Computed values

Ba on Hf's site next to interstitial Cu in monoclinic HfO2 (P21/c) (in its lowest form at each charge) was studied in hybrid DFT (HSE06) (remark: not checked against measurements), where its ΔE^f (q = -3, EF = Ev, hydrostatic, ΔV/V0 = -1.5%) equals 606 meV, its ΔE^f (q = -3, EF = Ev, hydrostatic, ΔV/V0 = +1.5%) equals -592 meV, its formation enthalpy change of the defect in charge state -3 with -2% equibiaxial strain in the (001) plane, Fermi energy at the valence-band edge equals 1513 meV, its formation enthalpy change of the defect in charge state -3 with +2% equibiaxial strain in the (001) plane, Fermi energy at the valence-band edge equals -1310 meV, its formation energy relative to the unstrained crystal at -1% strain under [100] uniaxial stress, charge -3, Fermi energy at the valence band edge equals 360 meV and its formation energy relative to the unstrained crystal at +1% strain under [100] uniaxial stress, charge -3, Fermi energy at the valence band edge equals -369 meV.
B on Si's site next to Be on Si's site in 4H-SiC (P63mc) (in its lowest form at each charge) was studied in hybrid DFT (HSE06) (remark: the pair may not be bound; not checked against measurements), where its ΔE^f (q = -2, EF = Ev, hydrostatic, ΔV/V0 = -1.5%) equals -136 meV, its ΔE^f (q = -2, EF = Ev, hydrostatic, ΔV/V0 = +1.5%) equals 124 meV, its formation enthalpy change of the defect in charge state -2 with -2% equibiaxial strain in the (001) plane, Fermi energy at the valence-band edge equals -546 meV, its formation enthalpy change of the defect in charge state -2 with +2% equibiaxial strain in the (001) plane, Fermi energy at the valence-band edge equals 61 meV, its E_form(ε = -1%) − E_form(ε = 0), uniaxial σ ∥ [100], q = -2, EF = EV, lowest-energy orientation equals -214 meV and its E_form(ε = +1%) − E_form(ε = 0), uniaxial σ ∥ [100], q = -2, EF = EV, lowest-energy orientation equals -30 meV.
A Ge–vacancy defect pair (GeSi–VSi) in alpha-quartz SiO₂ (P3₂21, trigonal) (in its lowest form at each charge) was studied in hybrid DFT (HSE06) (remark: depends on the cell's size; not checked against measurements), where its formation energy change ΔE_form of the defect in charge state 0 for a -1.5% hydrostatic change in cell volume equals -26 meV, its formation energy change ΔE_form of the defect in charge state 0 for a +1.5% hydrostatic change in cell volume equals 31 meV, its E_form(ε_biax = -2%) − E_form(ε_biax = 0), (001) plane, q = 0 equals 153 meV, its E_form(ε = -1%) − E_form(ε = 0), uniaxial σ ∥ [100], q = 0, lowest-energy orientation equals -48 meV and its E_form(ε = +1%) − E_form(ε = 0), uniaxial σ ∥ [100], q = 0, lowest-energy orientation equals -119 meV.